(101) surface of α-cristobalite SiO2 with 4.9 Q³ silanols/nm², band of the rock of CH3 bonded to C (mixed with the C-C stretch of CH3 bonded to C; rock of CH2 bonded to C and N; the 2nd highest in wavenumber of 7 such; 6 modes per cell) at the reacting site after the step O-H* + Hf(NEt2)4 → O-Hf(NEt2)3* + HNEt2, A_cell = 1.6 nm²
functional: r2SCAN+rVV10
remark: such values missed their lab check in r2SCAN+rVV10; the product may have lower forms
harmonic wavenumber of the band's lowest mode: 1077 cm-1
harmonic wavenumber of the band's highest mode: 1124 cm-1